PET-OMat-S (machine-learned potential) run on TiMnCoSn (F-43m) (remark: without LO-TO splitting) finished: highest optical phonon frequency at Γ = 253 cm-1
r2SCAN run on ScWMo4 (C2/m), -1% uniaxial deformation along [001] finished: largest W–ligand distance in the first coordination shell = 2.782 angstrom, mean lateral strain ε_lat = 0.246 %